Calculated properties

YTiSbO6 in P312, trigonal by HSE06 -> E_form -2.70 eV/atom
BeICl in C2/c, monoclinic by rev-vdW-DF2 -> E_form -1.06 eV/atom
LaBi2Te2I5 in P21/m, monoclinic by HSE06+D3 -> E_form -0.89 eV/atom
Ca2Pd in Pnma, orthorhombic by PBEsol -> E_form -0.50 eV/atom
Cs2Cu3InS4 in C222, orthorhombic by r²SCAN -> E_form -0.78 eV/atom
AuNbS2 in P63/mmc, hexagonal by r²SCAN -> E_form -0.95 eV/atom
Li2Mo3Ir15 in Cmmm, orthorhombic by r²SCAN -> E_form -0.28 eV/atom
Tc2AlSi2 in I4/mmm by PBEsol -> E_form -0.64 eV/atom
WMnP2 in P63/mmc, hexagonal by r²SCAN -> E_form -0.52 eV/atom
Li2BeGe in R3m, rhombohedral by PBEsol -> E_form -0.23 eV/atom
BaPd2Al2 in I4/mmm, tetragonal by PBEsol -> E_form -0.64 eV/atom
CdPb3 in Pm-3m, cubic by r²SCAN -> E_form 0.05 eV/atom